First-principles data

| formula | symmetry | system | functional | result | measured |
|---|---|---|---|---|---|
| β-PbO | - | - | HSE12 | calculated energy gap 3.24 eV | band gap 2.7 eV (β-PbO massicot, orthorhombic) |
| fluorite-type SnO2 | Fm-3m | - | r2SCAN+D3(BJ)-ATM | energy relative to the Pnma phase 104.5 meV per atom | - |
| VPd | Pmma | ε_[100] = +1.5%, uniaxial | DFT-PBEsol | electronic DOS in a window of about ±0.2 eV centered on the Fermi energy 1.247 states/eV per atom; mean Fermi speed 2.725 10⁵ m/s; strain energy per atom 2.781 meV per atom; uniaxial tensile stress (negative in compression) 4.168 GPa | - |
| Zr2AgCu | P4mm | - | hybrid DFT (HSE06) | electronic DOS in a window of about ±0.2 eV centered on the Fermi energy 0.475 states/eV per atom; mean Fermi speed 5.475 10⁵ m/s; Voigt–Reuss–Hill shear modulus 52.45 GPa; Hill-averaged Young's modulus 136.4 GPa; C11 165.2 GPa; C12 78.74 GPa | - |
| Fe6InPb5 | Imm2 | - | HISS | net magnetic moment μ 1.44 Bohr magnetons per atom | - |
| LiAlC | F-43m | - | hybrid DFT (HSE06) | calculated energy gap 1.56 eV | - |
| Li2CaPbBr6 | R3 | - | HSE06+BSE | Eb (lowest direct exciton) 0.858 eV; E_opt (first bright exciton) 3.864 eV; refractive index n at 589 nm with electron-hole interaction 2.171 | - |
| Pb3CdTe4 | P4/mmm | - | DFT-PBEsol | bulk modulus B 46 GPa | - |